Computed values

At the DFT-PBEsol level, CuBS2 in P21 shows a mean bond length between the Cu site and its 5 nearest neighbours of 2.292 Å.